Simulation summary

crystal; space group; case; theory; quadrupole coupling eQVzz/h of ²⁷Al [MHz]; net spin on the atom (in its Voronoi cell) [electrons]
wurtzite AlN; P63mc; Ca on Al's site next to S on N's site, charge +1, spin 1/2, about Cs symmetry, nucleus: Al with 4 N at 1.85 to 1.97 Å, 1.97 Å from the atom with the most spin; DD-PBE0 on HSE06 geometries; 11.0; -0.002
θ-Al₂O₃; -; defect pair of aluminum-site hafnium and aluminum-site silicon, charge -1, spin 1/2, on the Al site with 4 O at a mean 1.77 Å and the Al site with 6 O at a mean 1.93 Å, about Cs symmetry, nucleus: Al with 4 O at 1.76 to 1.81 Å, 2.98 Å from the atom with the most spin, mean of 2 alike; PBEsol on HSE06 geometries; -5.45; 0.154